WS<sub>2</sub> (tungsten disulfide) (P6<sub>3</sub>/mmc) (2H structure, tensile strain applied along [2-1-10], other strain components free to relax) was studied in r2SCAN+rVV10, where its true stress σ at a tensile strain of 1% equals 2.32 GPa, its true stress σ at a tensile strain of 2.5% equals 5.48 GPa, its true stress σ at a tensile strain of 5% equals 9.93 GPa, its true stress σ at a tensile strain of 7.5% equals 13.6 GPa, its true stress σ at a tensile strain of 10% equals 16.4 GPa and its true stress σ at a tensile strain of 12.5% equals 18.6 GPa.
Within r²SCAN, an ordered substitutional alloy with Si occupying 1/8 of the Ti sites in TiN (titanium nitride) (Fm-3m) (neutral Ti7SiN8 cell of symmetry Fm-3m, in tension along [100], other stresses relaxed) is found to have a true stress σ at a tensile strain of 13.8% of 33.6 GPa.